DFT results

transition-state theory on r2SCAN+rVV10 (no better than guessing on published processes) run on bare copper(111) versus amorphous SiO₂, OH coverage 4.1 nm⁻², initial uptake of Mo(CO)6 with no inhibitor, precursor partial pressure 10 Pa (remark: this method missed its lab check on sticking probabilities; first steps on ideal surfaces, not a film's selectivity; one patch of a glass that a learned potential made; the limits are for a further step that takes 1 s or no time; the slab has a lower form; this approach missed its lab check on selectivity; uptake on Cu(111) may be too high) finished: lower limit of log10 of the uptake rate on Cu(111) over that on SiO2 (350 °C) = 4.7, upper limit of log10 of the uptake rate on Cu(111) over that on SiO2 (350 °C) = 8.1